First-principles data

According to r2SCAN+rVV10, a (10-10)-oriented surface of SnB2O3F2 (P31m) has a semilocal electron affinity χ = E_vac − EC of 1.65 eV and an E_vac − E_VBM (semilocal DFT) of 6.65 eV.
According to r2SCAN+rVV10, the (110) surface of CsBrF (I4/mmm) has a semilocal electron affinity χ = E_vac − EC of 2.89 eV and an E_vac − E_VBM (semilocal DFT) of 5.94 eV.
According to r2SCAN+rVV10, the (110) surface of Bi4Ge3O12 (I-43d) has a semilocal electron affinity χ = E_vac − EC of 2.66 eV and an E_vac − E_VBM (semilocal DFT) of 6.82 eV.
At the r2SCAN+rVV10 level, a (1 1 0)-oriented surface of ordered BeSn0.5Si0.5P2 (I-4) shows a semilocal electron affinity χ = E_vac − EC of 4.41 eV and an E_vac − E_VBM (semilocal DFT) of 5.55 eV.
At the r2SCAN+rVV10 level, a (0 1 0)-oriented surface of monoclinic zinc tungstate shows a semilocal electron affinity χ = E_vac − EC of 4.10 eV and an E_vac − E_VBM (semilocal DFT) of 7.36 eV.
According to r2SCAN+rVV10, a (0 1 1)-oriented surface of Gd2W4O15 (P2_1/c) (remark: about 1.2 eV more on a face of like energy) has a semilocal electron affinity χ = E_vac − EC of 3.72 eV and an E_vac − E_VBM (semilocal DFT) of 8.12 eV.
According to r2SCAN+rVV10, a (0001)-oriented surface of ilmenite sodium bismuthate (R-3) has a semilocal electron affinity χ = E_vac − EC of 4.37 eV and an E_vac − E_VBM (semilocal DFT) of 6.08 eV.
At the r²SCAN level, the (001) surface of Cu2CdGeTe3Se (Cm) shows a semilocal electron affinity χ = E_vac − EC of 4.50 eV and an E_vac − E_VBM (semilocal DFT) of 4.67 eV.
At the r2SCAN+rVV10 level, a (1 0 0)-oriented surface of magnesium aluminate spinel (Fd-3m) shows a semilocal electron affinity χ = E_vac − EC of 0.48 eV and an E_vac − E_VBM (semilocal DFT) of 6.66 eV.
According to r2SCAN+rVV10, a (1 1 0)-oriented surface of ordered Ga0.125Al0.875P (F-43m) has a semilocal electron affinity χ = E_vac − EC of 4.06 eV and an E_vac − E_VBM (semilocal DFT) of 5.92 eV.
According to r2SCAN+rVV10, a (1 0 -1)-oriented surface of alpha-strontium metasilicate (C2/c) has a semilocal electron affinity χ = E_vac − EC of 2.01 eV and an E_vac − E_VBM (semilocal DFT) of 7.26 eV.
According to r2SCAN+rVV10, a (0 0 1)-oriented surface of Y2Ti2O5S2 (YTOS) (I4/mmm) has a semilocal electron affinity χ = E_vac − EC of 5.41 eV and an E_vac − E_VBM (semilocal DFT) of 6.56 eV.